DFT results

r2SCAN on r2SCAN+rVV10 geometries run on hydroxylated wurtzite ZnO(0001), with 5.6 bridging OH per nm², surface Zn atom (bonded to 3 O, and to N of the adsorbate; 1.0 Å below the adsorbate-free surface's top heavy atom) beside intact adsorbed HfCp(NMe2)3, coverage 0.92 per nm² (remark: the slab has an unscreened polarization field; partly dissociated, with a bond stretched by over 18%; a bond of the surface opens; less sure, as electrons probably drifted into a level that the hole pulls down) finished: net Bader charge of the core-ionized zinc atom, core-hole charge included = 1.81 e
r²SCAN run on 4H-CSi (space group P6_3mc, No. 186), rhenium-for-silicon substitution (Re_Si), 4H polytype, charge -1, on the Si site with 4 C at 1.89 to 1.90 Å, atom: Si with 4 C at 1.83 to 1.89 Å, 3.1 Å from the defect finished: ground-state q_Bader(Si) = 2.74 e, Bader charge difference Δq of Si (defective minus pristine crystal) = 0.00 e
all-electron r2SCAN ΔSCF on r2SCAN+rVV10 geometries run on gaseous trimethylarsine (AsMe3), C atom (bonded to 3 H and As; one of 3 alike), isolated molecule (remark: its lab check passed, but lacked some of these elements) finished: shift in C 1s core ionisation energy relative to carbon attached to 4 H in CH4 gas = -0.77 eV
harmonic transition-state theory on rev-vdW-DF2 run on the reaction HI* + F* → HF* + I* on Mo(110) precovered with 10.7 F per nm², 1.12 nm² cell (remark: this method missed its lab check on clean surfaces' barriers; an adsorbed state may be short-lived; the layer rearranges into a higher form than its reference, and a lower one may exist; the layer has a lower arrangement that the search missed) finished: log10(kf/s⁻¹) at 200 °C, per site at unit coverages = 10.3, log10(kf/s⁻¹) at 300 °C, per site at unit coverages = 10.6, log10(kf/s⁻¹) at 400 °C, per site at unit coverages = 10.9, log10 of the backward rate constant in site⁻¹ s⁻¹ at 300 °C and unit coverages = 3.0
r²SCAN run on amorphous In-Ga-O with In:Ga = 1:5, O atom (bonded to 1 In and 3 Ga; 2.41 Å from the defect) at interstitial H (charge -1; as a hydroxyl; nearest metals Ga at 2.5 Å, In at 2.7 Å, Ga at 2.7 Å, Ga at 2.9 Å and Ga at 2.9 Å) (remark: such values missed their lab check; a learned potential made the glass; metals trap two of the electrons, and in HSE06 such forms are almost never as stable as charge +1; the sign means little, as η is near 1) finished: electric quadrupole coupling constant C_Q of the O-17 nucleus = 2.12 MHz, electric field gradient asymmetry parameter = 0.95
r²SCAN run on oxygen-vacancy–nitrogen complex near the interface of an amorphous SiO2 film on amorphous InGaZnO4, 5.6 angstroms inside the SiO2 (amorphous) from interface 1 (remark: one site in one model; shallow levels aren't counted; a charge that is stable in HSE06 wasn't tried in r2SCAN) finished: thermodynamically stable charge state with EF at the valence band maximum of amorphous InGaZnO4 = 2 e, thermodynamically stable charge state for EF at the a-InGaZnO4 CBM = 0.00 e
r²SCAN run on Cr-doped polar orthorhombic HfO2 (Pca2₁) with Cr on 12.5% of cation sites and charge-compensating vacancies on 3.12% of O sites, zero stress, one Hf28Cr4O62 SQS supercell, coherent switching, oxygen moving across the cation planes, Pbcm pathway (remark: not checked against measurements; includes an atom's hop to another site) finished: transition-state energy for polarization switching, relative to the initial polar state = 172.8 meV per formula unit, ΔE(reversed − initial), same dopant site occupancy = 21.7 meV per formula unit, spontaneous polarization Ps (half the switched charge along c) = 75.7 μC/cm2
ωB97M-V//ωB97X-D3(BJ) run on entrance-channel complex of the gas-phase TaH3Br2 + BH3 → TaH4Br + BH2Br exchange reaction, spin-zero state (remark: not checked against measurements) finished: enthalpy relative to the separated reactants at 298 K = -196.7 kJ mol⁻¹
ωB97M-V/SMD//B3LYP-D4 run on reaction of F⁻ with Si(OH)3-C6H5 in water that breaks the Si-C bond (cluster model of an as-made or post-plasma low-k film), 3 additional explicit water molecules, 1 M etchant, associative mechanism (remark: this method missed its lab check) finished: ΔG‡(25 °C, largest rise from reactants or any earlier minimum) = 135.9 kJ mol⁻¹, decadic logarithm of the Eyring–Polanyi rate per bond in s⁻¹ at 25 °C with etchant at 1 mol dm⁻³ = -11.0, per-bond log_10(k_TST/L mol⁻¹ s⁻¹) at 25 °C in the dilute limit = -11.0
PBE0-D3(BJ)/SMD//B3LYP-D4 run on aqueous cleavage of the Si-H bond of SiH2(NH2)-H (a cluster model of hydrogen-rich nitride or polysilazane) by F⁻, 3 additional explicit water molecules, 1 M etchant, associative mechanism (remark: this method missed its lab check) finished: ΔG‡(25 °C, largest rise from reactants or any earlier minimum) = 65.1 kJ mol⁻¹, decadic logarithm of the Eyring–Polanyi rate per bond in s⁻¹ at 25 °C with etchant at 1 mol dm⁻³ = 1.4
r2SCAN-D4//ωB97X-D3(BJ) run on gas-phase dissociative ionization e⁻ + WCl5(OtBu) → WCl5 + OtBu⁺ (rearranged) + 2 e⁻ (remark: not checked against measurements) finished: thermochemical onset at 0 K = 9.06 eV
B3LYP-D4/C-PCM run on the first transition state in the aqueous oxidation of the Ge-Ge bond of Ge(OGeH3)2(GeH3)-GeH3 (a cluster model of germanium under its native oxide) by HO2⁻, 3 further explicit waters, etchant at 1 mol/L, multistep oxidation; at this point: Ge-O forms (remark: the vibrations don't confirm a saddle) finished: interatomic distance r(Ge-Ge) for the bond to the departing group = 2.446 angstrom, absolute value of the imaginary frequency = 24 1/cm, incipient Ge–O bond length = 2.867 angstrom, ∠(incoming group···central atom–leaving group) = 77 degrees
r2SCAN+rVV10 run on acetic acid adsorbed on Si(111), with one OH on each top Si atom, coverage 0.87 per nm², intact (remark: not checked against measurements; an idealized termination) finished: adsorption energy E_ads (negative = exothermic) = -0.84 eV
RPBE//rev-vdW-DF2 run on reaction vtms* → Si(CH3)3* + CH2CH* on Al/Cu-terminated θ-CuAl2(101), vtms: vinyltrimethylsilane, SiC5H12 (remark: the surface itself rearranges) finished: TS energy vs. gas-phase reactant = 1.55 eV
DD-PBE0 on HSE06 geometries run on wurtzite AlN (space group P6_3mc, No. 186), hafnium-for-aluminum substitution next to a sulfur-for-nitrogen substitution (Hf_Al–S_N), charge 0, spin 1, about C3v symmetry, nucleus: S with 3 Al at 2.19 Å and 1 Hf at 2.40 Å, part of the defect, 2.4 Å from the atom with the most spin finished: CQ(³³S) = 2.61 MHz, Voronoi spin population of the atom = 0.176 electrons
optB88-vdW//rev-vdW-DF2 run on the reaction CH3CCHC(CH2)O* → CH2CCHC(CH2)O* + H* on Al-terminated NiAl(100) (remark: not checked against measurements) finished: reaction energy with each species adsorbed separately = -0.37 eV
HSE06 on r2SCAN+rVV10 geometries run on Si_Ga at the 180° domain wall parallel to (11-20) in hexagonal wurtzite GaN, armchair domain wall, defect charge +1, wall area per defect 114 Å², moving as a flat plane (remark: not checked against measurements) finished: DW migration barrier, defect-free, same wall area = 2.262 eV
r²SCAN run on amorphous InGaZnO_x (In/Ga/Zn molar ratio 1/1/2), Ga atom (bonded to 4 O; 2.96 Å from the defect) at an O vacancy with one H 2.4 Å away (charge -1; as H on metal; the missing O was bonded to 1 In, 1 Ga and 2 Zn; the metals nearest to the vacant site are Zn at 1.5 Å, Zn at 1.6 Å, In at 2.0 Å, Ga at 3.0 Å and Ga at 3.6 Å) (remark: not checked against measurements; a learned potential made the glass; it may ionize in a larger cell; metals trap two of the electrons, and in HSE06 such forms are almost never as stable as charge +1; includes a lasting rearrangement of the glass; without the cell's charged background, about 0.2 eV higher per unit of positive charge; with the core hole its sign may differ) finished: Ga 1s binding energy shift without final-state effects, relative to the Ga average in the defect-free film = 0.05 eV, initial-state gallium 1s core-electron binding energy minus that of the same atom without the defect = 0.47 eV
transition-state theory on r2SCAN on r2SCAN+rVV10 geometries run on amorphous Ga2O3 network, one triplet O2 molecule (remark: not checked against measurements; a learned potential made the glass; the search can miss sites where the gas takes an electron or reacts; uncertain by an order of magnitude or more; a real film may be far more permeable; in some cells the gas only turns or shifts at the saddle, or the gas is partly an ion, which semilocal DFT favours, or some of the gas's spin passes to the glass, or the barrier is only a lower bound for its path, or a lower path may be missing) finished: 5-cell median of log₁₀ permeability at 25 °C in the dilute limit, with permeability in mol·m/(m²·s·Pa) = -74.4, 5-cell median of log₁₀ permeability at 200 °C in the dilute limit, with permeability in mol·m/(m²·s·Pa) = -52.8, 5-cell median of log₁₀ permeability at 400 °C in the dilute limit, with permeability in mol·m/(m²·s·Pa) = -41.8
r²SCAN run on amorphous InGaZnO_x (In/Ga/Zn molar ratio 10/1/1), H on metal at interstitial H (charge -1) (remark: such values missed their lab check, which had only other elements; a learned potential made the glass; some sites aren't minima in HSE06; some sites include a lasting rearrangement of the glass; most sites probably have a lower form) finished: ²H NQCC magnitude abs(C_Q), averaged over the 3 sites where it is bonded to 1 In and 1 Zn = 0.050 MHz
r2SCAN+rVV10 run on hydrogenated amorphous silicon carbide (SiC:H) with 42% H (modelled as Si40C44H60), reaction Si-C + HBr → Si-Br + H-C of one molecule with one Si-C bond, at one 1.88 Å bond picked for a low transition state, with the attacked Si bonded to 3 C and 1 Si, and the leaving C to 2 H and 2 Si at angles of 111°, 111° and 112° to the bond (remark: the glass is a bond-switching model) finished: ΔZPE of the pre-reaction complex (vs. free molecule + bare glass) = 0.04 eV, zero-point vibrational energy (ZPVE) correction to the saddle-point energy relative to the free molecule and the gas-free glass = 0.00 eV, zero-point vibrational energy correction to the reaction energy (isolated molecule and bare glass as reactants) = 0.15 eV
r2SCAN ΔSCF on r2SCAN+rVV10 geometries run on (101) face of alpha-cristobalite SiO2 carrying 4.9 hydroxyls per square nanometre as single silanols, surface O atom (bonded to Si; accepting an H bond from F; 0.1 Å above the adsorbate-free surface's top heavy atom) beside reacted atomic F (turned into HF (with H from the slab, with no bond to the surface)), θ = 0.61 nm⁻² (remark: its lab check passed, but had no case like this; other products may be lower; about the mean of a spin-split line) finished: initial-state contribution to the O 1s core-level shift relative to the substrate peak = 1.90 eV
PBEsol run on cuprite Cu2O, calcium in an interstitial position (Ca_i), in the lowest-energy configuration along its migration path (remark: a rival form or path lies close; not checked against measurements) finished: lowest principal value of the force dipole tensor at defect charge q = +2, Fermi level at the top of the valence band (positive when it dilates the crystal) = 3.8 eV, elastic dipole P_mid (intermediate eigenvalue, positive for outward expansion of the crystal), charge +2, EF = VBM = 5.5 eV, maximum eigenvalue of the elastic dipole tensor Pij for q = +2 and EF = E_VBM (positive = expansive) = 7.8 eV
r²SCAN run on cubic C (space group Fd-3m, No. 227), nitrogen interstitial at the 90° Shockley partial, Burgers vector 1/6⟨112⟩, line along ⟨110⟩, glide plane (111), core structure: glide set, with the double-period reconstruction, one defect per 10.1 Å of line finished: nearest-neighbour distance of N in the bulk, charge state 0 = 1.27 angstrom, net charge on the nitrogen atom from Löwdin population analysis, for the bulk defect with total charge 0 = -0.24 e, Hirshfeld μ(N), bulk site, charge state 0 = 0.06 μ_B, V_rel in bulk (charge state 0) = 10.1 Å³